DFT results

compound & space group & theory & result \\
\hline
lanthanum ruthenium rhodium phosphide LaRuRhP2 & I-4m2, tetragonal & r2SCAN & incompressibility 130 GPa \\
Ta$_2$Nb$_9$ & C2/m & r2SCAN & average Bader volume per Ta atom 19.2 Å^3; average Bader volume per Nb atom 17.8 Å^3 \\
K$_3$SbBr$_2$F$_6$ & C2/m & r²SCAN+SOC & hole-band spin splitting 0.00 meV; valence-band spin-splitting constant 0.00 eV Å; conduction-band spin splitting 0.00 meV; spin-splitting coefficient α$_{CB}$ 0.00 eV Å \\
LiNbPt$_6$ & P4/mmm & r2SCAN & volume per atom 14.9 A^3/atom \\
Au$_8$GaGe$_2$ & P2/m & r2SCAN & n(Au 5d) per atom summed over filled states 9.7; centre of gravity of the occupied Au 5d states with respect to the Fermi energy -4.74 eV; n(Ga 4s) per atom summed over filled states 1.4; centre of gravity of the occupied Ga 4s states with respect to the Fermi energy -6.91 eV; n(Ga 4p) per atom summed over filled states 2.5; centre of gravity of the occupied Ga 4p states with respect to the Fermi energy -4.51 eV \\
Bi$_2$Se$_2$Cl$_7$ & P4/n & r²SCAN+rVV10 & EFG V$_{zz}$ (Bi) -21.5 ×10²¹ V/m²; EFG asymmetry parameter η at the Bi site 0.68; magnitude of e²qQ/h at the Bi site 220 MHz; highest-frequency Bi NQR line 35.2 MHz; EFG V$_{zz}$ (Se) -30.8 ×10²¹ V/m²; EFG asymmetry parameter η at the Se site 0.67 \\
Heusler Pd$_2$HfSn & - & r2SCAN & λ$_{dip}$ (reflectance) 480 nm; reflectance at the local minimum of the reflection spectrum 36 % \\
C$_3$H$_5$N$_5$O$_6$ & P$\bar{1}$ & r²SCAN+rVV10 & ⟨q$_{Bader}$⟩(C) 1.11 e; ⟨q$_{Bader}$⟩(H) 0.48 e; ⟨q$_{Bader}$⟩(O) -0.62 e; ⟨q$_{Bader}$⟩(N) -0.40 e \\
La3Fe4CmO12 & Pm & r²SCAN+U & ⟨q$_{Bader}$⟩(La) 2.15 e; ⟨q$_{Bader}$⟩(Fe) 1.89 e; average QTAIM charge on Cm 2.13 e; ⟨q$_{Bader}$⟩(O) -1.34 e \\
Sc$_2$FeCu & Fm$\bar{3}$m & r2SCAN & total magnetic moment per atom 0.00 μB/atom \\
ordered HgTe$_{0.5}$S$_{0.5}$ & I$\bar{4}$2d & r²SCAN+rVV10 & absorption cross section per particle volume (C$_{abs}$/V) for a small sphere immersed in water, 400 to 700 nm 12 μm²/μm³; absorption cross section per particle volume (C$_{abs}$/V) for a small sphere immersed in water, 700 to 1350 nm 2.7 μm²/μm³ \\
Ba$_3$Al$_2$SnSi & Imm2 & r2SCAN & plasma frequency 2.02 eV; √⟨v_F²⟩ 3.79 ×10⁵ m/s; bulk resistivity × electron mean free path 47.7 ×10⁻¹⁶ Ω m²; smallest principal plasma frequency 0.61 eV; ω$_p$,max 2.81 eV; best-axis ρλ 25.8 ×10⁻¹⁶ Ω m² \\
ordered CaIrGe$_{0.5}$Si$_{0.5}$ & P4mm & r2SCAN & mean ε2 over 800–2500 nm (interband only, no Drude term) 11 \\
WPd5Au4 & P4/mmm & r2SCAN & R(450 nm) 55 %; R(550 nm) 59 %; R(633 nm) 65 %; R(650 nm) 66 % \\
Tl$_4$As$_2$O$_7$ & P$\bar{3}$m1 & r2SCAN & calculated energy band gap 2.90 eV \\
Y3Pd2Au & Cmmm & r2SCAN & ⟨q$_{Bader}$⟩(Y) 1.68 e; ⟨q$_{Bader}$⟩(Pd) -1.65 e; ⟨q$_{Bader}$⟩(Au) -1.75 e \\